CaNiPN (P4/nmm), (100) surface, 7.2 Å film by HSEsol → WF 3.14 eV
Cu2AgPSe4 (I-42m, no. 121), (1 0 0) surface plane, slab thickness = 5.7 Å by PBEsol → E_vac − E_VBM 5.20 eV
ReMoTaSe6 (Cm, no. 8) by optB88-vdW → formation energy per atom -0.63 eV/atom
SrRuPF (P4/nmm), (100) surface, 4.0 Å film by PBEsol+DMFT → largest paramagnetic-state d-shell local moment at long times 0.174 μB, largest unscreened (instantaneous) d-shell local moment 1.429 μB
SnGa2Au2 (P6_3/mmc, no. 194), point defect Al_{Ga}, sublattice concentration 1/12 by TM (remark: doubtful: it includes the strain energy of another functional's geometry) → substitutional energy -0.14 eV
VInCsCl6 (P312, no. 149) by HSE06 (remark: not the ground state) → net magnetic moment μ 0.33 μB/atom
IrTiZr (C2/m, no. 12) by HSE06 → N(E) within ~0.4 eV of E_F 0.549 states/eV per atom
CdAs2 (I4_122, no. 98), point defect Co_{As}, sublattice concentration 1/16 by DSH → calculated widest gap in the density of states around E_F 0.984 eV, calculated ε(lowest unoccupied) − ε(highest occupied) 0.984 eV; vs measured: undoped CdAs2 (I4122): band gap 1.0 eV (298 K)